DFT results

PH3 adsorbed on bare Ti(0001), coverage 0.84 per nm², reacted: split into P (on Ti) and 3 × H (on Ti), 3 P-H bonds opened by RPBE (remark: the slab's magnetism is unchecked) -> shortest P_ads–Ti_surf bond distance 2.39 Å